DFT results

compound  space group  case  method  remark  result  observed
Ac$_{2}$NTeI  #12  -  r2SCAN  -  mean electronic relative permittivity 5.767; long-wavelength refractive index (mean over directions) 2.401  -
ordered Pb$_{2}$SnSe$_{0.5}$Te$_{2.5}$  #156  -  r2SCAN  doubtful  hole mass (harmonic mean over directions) 0.106 m_e  -
Mg$_{2}$ZnO$_{3}$  #129  +3% uniaxial strain along [100], other dimensions held  vdW-DF2  -  energy relative to the unstrained cell 7.566 meV/atom; uniaxial stress, positive in tension 7.971 GPa  -
AgGaS$_{2}$  #160  -  r2SCAN+D3(BJ)  -  formation energy -0.51 eV/atom  AgGaS2 (I-42d): formation enthalpy = -302.8 kJ/mol (298 K, EMF)
K$_{2}$Al$_{2}$P$_{2}$S  #12  -  PBEsol  -  volume 24.0 Å³/atom  -
FeCoSi$_{4}$  #97  -  PET-OMat-S (machine-learned potential)  -  shear modulus (Hill average) 88.90 GPa; Young's modulus (Hill average) 227.0 GPa; elastic constant C11 305.7 GPa; elastic constant C12 96.28 GPa; elastic constant C13 102.8 GPa; elastic constant C33 308.3 GPa  -
Hf$_{4}$BN$_{3}$  #221  -  LAK  -  volume 12.3 Å³/atom  -
TaNb5N6  P-62m  -  HSEsol  -  density of states within about 0.4 eV of the Fermi level 0.143 states/eV per atom  -
ordered SnS$_{0.4}$Se$_{0.4}$Te$_{0.2}$  #160  -  PET-OMat-S (machine-learned potential)  without LO-TO splitting  highest zone-center phonon 213 cm-1  -
InAl$_{3}$N$_{3}$Sb  #156  -  PBEsol  without LO-TO splitting  highest zone-center phonon 743 cm-1  -
Rb$_{2}$AuBr$_{3}$Cl  #38  -  MACE-MPA-0 (machine-learned potential)  -  shear modulus (Hill average) 4.58 GPa; Young's modulus (Hill average) 11.56 GPa; Poisson's ratio (Hill average) 0.261; longitudinal speed of sound in a polycrystal 1.912 km/s; transverse speed of sound in a polycrystal 1.087 km/s; elastic Debye temperature 105.8 K  -
SrCd$_{2}$C$_{3}$N$_{6}$  #12  -  PBEsol  -  longitudinal speed of sound in a polycrystal 5.131 km/s; transverse speed of sound in a polycrystal 2.212 km/s; elastic Debye temperature 307.5 K  -
Cu2ZnSiS4  Pmn21  -1.5% biaxial strain in the (001) plane  PBEsol+U  -  calculated band gap 1.81 eV  unstrained Cu2ZnSiS4 (orthorhombic, wurtzite-derived, Pmn21): band gap = 2.94 eV
trigonal Li2ThBr6  P-31m, trigonal  -  BEEF-vdW  doubtful  hole mass (harmonic mean over directions) 1.738 m_e  -
GaSb2BP4  Pm  -  WC  -  hole mass (harmonic mean over directions) 0.542 m_e  -
HgZn3S2Te2  P3m1  -  MACE-MPA-0 (machine-learned potential)  -  formation energy -0.44 eV/atom  -